- monoclinic O6 Sn1 Sr2 V1 (P21/c), (010) face, top layer O, then O and Sr2SnVO2: r²SCAN+U outward relaxation of surface O atoms relative to the slab center -0.23 angstrom
- Chevrel-phase YMo6S8, (01-12) face, top layer S, then half a plane of S and Mo: r2SCAN meta-GGA outward relaxation of surface S atoms relative to the slab center 0.12 angstrom
- Ca6TaO8 (Fm-3m), (110) surface, ending in half a plane of Ca over 2 O: r2SCAN meta-GGA outward relaxation of surface Ca atoms relative to the slab center -0.11 angstrom
- RuB2 (Pmmn), (001) surface, ending in Ru over 2 B: r2SCAN meta-GGA outward relaxation of surface Ru atoms relative to the slab center -0.11 angstrom
- orthorhombic ordered Mg0.5Zn0.5S (Pmc21), (010) face, top layer ZnS, then MgS: r2SCAN meta-GGA outward relaxation of surface Zn atoms relative to the slab center -0.53 angstrom, outward relaxation of surface S atoms relative to the slab center 0.11 angstrom
- hexagonal Cu1 Lu1 O2 (P63/mmc), (10-11) face, top layer half a plane of Lu, then O: r2SCAN meta-GGA outward relaxation of surface Lu atoms relative to the slab center -0.28 angstrom
- orthorhombic Au5 V1 (Cmmm), (001) face, top layer half a plane of Au, then VAu2: r2SCAN meta-GGA outward relaxation of surface Au atoms relative to the slab center -0.23 angstrom
- monoclinic Al1 La2 Ni2 (C2/c), (110) face, top layer half a plane of La, then Ni: r2SCAN meta-GGA outward relaxation of surface La atoms relative to the slab center -0.34 angstrom